First-principles data

quartz (silicon dioxide) (P3_221, No. 154), P–Mg complex (PSi–MgSi), charge 0, spin 1/2, about C1 symmetry, nucleus: P with 4 O at 1.48 to 1.55 Å, part of the defect, 4.16 Å from the atom with the most spin by DD-PBE0 on HSE06 geometries (remark: HSE06, which gave the structure, may spread the hole too far; the isotropic part lacks core polarization) → isotropic hfcc a(³¹P) -0.06 MHz, ³¹P anisotropic hyperfine coupling constant b (A∥ = a + 2b) 0.42 MHz
zinc-blende GaP (F-43m), vacancy of Ga, charge -1, spin 1, about C3v symmetry, nucleus: P with 3 Ga at 2.34 to 2.36 Å, with the most spin, mean of 3 alike by DD-PBE0 on HSE06 geometries (remark: the isotropic part lacks core polarization) → isotropic hfcc a(³¹P) 210 MHz, ³¹P anisotropic hyperfine coupling constant b (A∥ = a + 2b) 69.2 MHz